Relaxed structures from a DFT study of BCl3 adsorbed on a free monolayer of MoSe2

They can include metastable forms and reference structures, such as a clean host or a free molecule. Learned potentials proposed many of the starting structures, and made any amorphous part.

A slab (BCl3Mo16Se32), relaxed in r2SCAN+rVV10 with the first atom held:
52
Lattice="13.2216 0 0 -6.6108 11.4502 0 0 0 24" pbc="T T F"
Se 1.653 0.954 5
Se 4.958 0.954 5.001
Se 8.263 0.954 5.001
Se 11.568 0.954 5
Se 0 3.816 5.001
Se 3.305 3.816 5.001
Se 6.611 3.816 5.001
Se 9.916 3.816 5.001
Se -1.653 6.679 5.001
Se 1.652 6.679 5.001
Se 4.958 6.678 5
Se 8.263 6.678 5
Se -3.305 9.541 5
Se 0 9.541 5.001
Se 3.305 9.541 5
Se 6.611 9.541 5.002
Mo 0 1.907 6.656
Mo 3.305 1.908 6.657
Mo 6.611 1.908 6.658
Mo 9.916 1.908 6.657
Mo -1.653 4.77 6.657
Mo 1.653 4.77 6.657
Mo 4.958 4.77 6.657
Mo 8.264 4.771 6.657
Mo -3.306 7.633 6.656
Mo 0 7.633 6.657
Mo 3.306 7.633 6.656
Mo 6.611 7.629 6.657
Mo -4.955 10.497 6.657
Mo -1.653 10.495 6.657
Mo 1.653 10.495 6.657
Mo 4.955 10.497 6.657
Se 1.653 0.955 8.314
Se 4.957 0.953 8.314
Se 8.264 0.953 8.314
Se 11.569 0.955 8.314
Se 0 3.816 8.313
Se 3.305 3.816 8.314
Se 6.611 3.817 8.314
Se 9.916 3.816 8.314
Se -1.653 6.679 8.313
Se 1.653 6.679 8.313
Se 4.957 6.678 8.314
Se 8.264 6.678 8.314
Se -3.304 9.541 8.314
Se 0 9.541 8.314
Se 3.304 9.541 8.314
Se 6.611 9.541 8.303
Cl 6.585 7.805 11.688
B 6.612 9.546 11.67
Cl -5.088 10.393 11.687
Cl 5.117 10.44 11.687

A slab (BCl3Mo16Se32), relaxed in r2SCAN+rVV10 with the first atom held:
52
Lattice="13.2216 0 0 -6.6108 11.4502 0 0 0 24" pbc="T T F"
Se 1.653 0.954 5
Se 4.959 0.955 5.001
Se 8.265 0.955 5
Se 11.569 0.954 5
Se 0.002 3.818 5
Se 3.307 3.817 5
Se 6.612 3.819 4.998
Se 9.918 3.817 4.999
Se -1.652 6.68 4.999
Se 1.656 6.679 5
Se 4.96 6.68 5.001
Se 8.265 6.683 5
Se -3.304 9.543 5
Se 0.002 9.542 4.999
Se 3.307 9.543 5.002
Se 6.612 9.543 5.002
Mo 0 1.909 6.655
Mo 3.304 1.91 6.656
Mo 6.615 1.912 6.656
Mo 9.916 1.909 6.657
Mo -1.651 4.772 6.656
Mo 1.655 4.771 6.657
Mo 4.959 4.771 6.656
Mo 8.266 4.773 6.654
Mo -3.303 7.636 6.657
Mo 0.002 7.633 6.654
Mo 3.307 7.634 6.658
Mo 6.613 7.634 6.658
Mo -4.956 10.497 6.658
Mo -1.65 10.494 6.657
Mo 1.654 10.498 6.657
Mo 4.959 10.497 6.658
Se 1.65 0.956 8.311
Se 4.96 0.955 8.304
Se 8.264 0.956 8.316
Se 11.569 0.956 8.314
Se 0.001 3.817 8.313
Se 3.307 3.817 8.316
Se 6.616 3.822 8.31
Se 9.917 3.818 8.312
Se -1.65 6.68 8.312
Se 1.654 6.679 8.313
Se 4.96 6.679 8.314
Se 8.266 6.68 8.313
Se -3.303 9.543 8.317
Se 0.003 9.538 8.31
Se 3.306 9.543 8.314
Se 6.613 9.543 8.315
Cl 3.234 0.757 11.72
B 4.963 0.961 11.706
Cl 5.651 2.561 11.715
Cl -0.606 11.016 11.722
